First-principles data

## YPd5Al7 [Imm2, #44]
r2SCAN results
interband ε2 at 3 eV: 13
interband ε2 at 5 eV: 7.7

## Sc2ZrRh5Si2 [P4/mbm, #127]
r2SCAN results
interband ε2 at 3 eV: 16
interband ε2 at 5 eV: 11